First-principles data

Q: What does DFT-r2SCAN give for Al3SiO5N [No. 1]?
A: The net moment is 0.00 μB per atom.

Task: estimate the r²SCAN+rVV10 result for Li2PbCl4 [I4/mmm].
Answer: net moment 0.00 μB per atom

Q: What does DFT-r2SCAN give for Hf5SnC3S [No. 160]?
A: The net moment is 0.00 μB per atom.

Task: estimate the r²SCAN+U result for Na2Fe3O5 [No. 1].
Answer: net moment 1.00 μB per atom

Q: What does r²SCAN+rVV10 give for U2O2Te [No. 139]?
A: The net moment is 0.00 μB per atom.

Q: What does DFT-PBE give for NaCl [No. 194]?
A: The net moment is 0.00 μB per atom.

Task: estimate the DFT-r2SCAN result for MgBeI4 [No. 88].
Answer: net moment 0.00 μB per atom

Task: estimate the r²SCAN+U+rVV10 result for RbVMoCl6 [No. 1].
Answer: net moment 0.00 μB per atom

Task: estimate the DFT-r2SCAN result for NaVO(AsO4) [No. 14].
Answer: net moment 0.00 μB per atom

Q: What does DFT-r2SCAN give for Hf3Co2Ni2Si4 [Imm2]?
A: The net moment is 0.00 μB per atom.

Task: estimate the r²SCAN+U result for UO [R-3m].
Answer: net moment 0.00 μB per atom

Task: estimate the r²SCAN+rVV10 result for CsRbBa2Sb2 [Pmn21].
Answer: net moment 0.00 μB per atom

Task: estimate the DFT-r2SCAN result for Fe3Zn [P4/mmm].
Answer: net moment 1.95 μB per atom

Task: estimate the r²SCAN+rVV10 result for MgGeF6 [No. 148].
Answer: net moment 0.00 μB per atom

Task: estimate the r²SCAN+U+rVV10 result for Tl3CrBrCl4 [No. 140].
Answer: net moment 0.00 μB per atom

Task: estimate the DFT-r2SCAN result for VMnSi [No. 62].
Answer: net moment 0.67 μB per atom